DFT results

* a bilayer of MoSSe (Se-Mo-S from the bottom) on MoSSe (S-Mo-Se from the bottom) sliding from AbA BcB to AbA CaC stacking, at +4% biaxial strain, sites lettered from the bottom, anions in capitals: r²SCAN+rVV10 (remark: not checked against measurements) shear domain wall energy (Frenkel-Kontorova model) 0.801 eV/nm, tensile domain wall energy (Frenkel-Kontorova model) 1.307 eV/nm, tensile soliton width (Frenkel-Kontorova model) 5.97 nm
* a parallel bilayer of GaSe sliding from AbbA BccB to AbbA CaaC stacking, at -2% biaxial strain, sites lettered from the bottom, anions in capitals: DFT (LDA) (remark: not checked against measurements) shear domain wall energy (Frenkel-Kontorova model) 0.683 eV/nm, tensile domain wall energy (Frenkel-Kontorova model) 1.130 eV/nm, tensile soliton width (Frenkel-Kontorova model) 7.60 nm